First-principles data

At the transition-state theory on optB88-vdW//r2SCAN+rVV10 (no better than guessing on published processes) level, the initial uptake of bis(ethylcyclopentadienyl)ruthenium after the inhibitor aniline (100 Pa; a full layer wherever it stays) on bare W(110) versus methylated amorphous SiO2 (a model of SiOCH), with 2.8 Si-CH3 and 1.4 OH per nm² (precursor at 10 Pa) (remark: r2SCAN+rVV10 missed its lab check on sticking probabilities; first steps on ideal surfaces, not a film's selectivity; one patch of a glass that a learned potential made; the slab may have a lower form; this approach missed its lab check on selectivity; uptake on SiOCH is rough; uptake on W(110) may be too high) shows a log10 of the uptake rate on W(110) over that on SiOCH (250 °C) of 14.6 and a log10 of the uptake rate on W(110) over that on SiOCH (350 °C) of 11.8.